- Li2MgSnSe4 (P2/m): PBEsol compression modulus 44 GPa